First-principles data

orthorhombic Pb₂TiSnO₆ (Pmm2) by r2SCAN meta-GGA → calculated energy band gap 2.73 eV